DFT results

According to r²SCAN+rVV10, HfSnS₃ (Pnma) has a DOS effective mass of electrons m_de of 2.02 m₀, an electron effective mass in the lightest direction of 0.25 m₀, a maximum directional electron effective mass of 9.08 m₀, a splitting between the lowest and next conduction bands at the conduction band minimum of 0.10 eV, a hole density-of-states effective mass of 1.15 m₀ and a smallest principal effective mass of holes of 0.52 m₀. According to r2SCAN, NaMn₂SbSe (I4mm) has a DOS effective mass of electrons m_de of 1.97 m₀, an electron effective mass in the lightest direction of 0.99 m₀, a maximum directional electron effective mass of 2.88 m₀, a splitting between the lowest and next conduction bands at the conduction band minimum of 0.27 eV, a hole density-of-states effective mass of 1.81 m₀ and a smallest principal effective mass of holes of 0.29 m₀. At the r2SCAN level, LiBiTe₂ (R3̄m) shows a DOS effective mass of electrons m_de of 0.67 m₀, a r2SCAN conduction-band effective mass in the lightest direction of 0.23 m₀, a r2SCAN electron effective mass along the heaviest direction of 0.42 m₀, a splitting between the lowest and next conduction bands at the conduction band minimum of 0.42 eV, a hole density-of-states effective mass of 1.05 m₀ and a smallest principal effective mass of holes of 0.60 m₀. According to r²SCAN+rVV10, TlFeSe2 (C2/m) has a DOS effective mass of electrons m_de of 4.11 m₀, an electron effective mass in the lightest direction of 1.99 m₀, a maximum directional electron effective mass of 5.57 m₀, a splitting between the lowest and next conduction bands at the conduction band minimum of 0.09 eV, a hole density-of-states effective mass of 2.18 m₀ and a smallest principal effective mass of holes of 0.86 m₀.